DFT results

| formula | method | hole barrier from ZnGa2O4 into Sr2In2O5 [eV] | electron barrier from Sr2In2O5 into ZnGa2O4 [eV] |
|---|---|---|---|
| Fd-3m ZnGa2O4(100) on Ima2 Sr2In2O5(100) | r²SCAN+rVV10 with HSE06 band edges | -0.469 | 1.65 |